Simulation summary

Formula & System & Theory & Remark & Result \\
\hline
isolated neutral Ni–Re atom pair & lowest state found, E(AB) − E(A) − E(B) & scalar-relativistic ωB97M-V & not checked against measurements & interatomic potential at 0.35 Å 7470.9 eV; interatomic potential at 0.4 Å 5033.1 eV; interatomic potential at 0.45 Å 3511.5 eV; interatomic potential at 0.5 Å 2517.3 eV; interatomic potential at 0.6 Å 1344.8 eV; interatomic potential at 0.7 Å 726.3 eV \\
isolated neutral Ca–In atom pair & lowest state found, E(AB) − E(A) − E(B) & scalar-relativistic ωB97M-V & not checked against measurements & interatomic potential at 1.2 Å 71.75 eV; interatomic potential at 1.3 Å 49.94 eV; interatomic potential at 1.4 Å 34.96 eV; interatomic potential at 1.5 Å 24.69 eV; interatomic potential at 1.6 Å 17.61 eV; interatomic potential at 1.8 Å 9.113 eV \\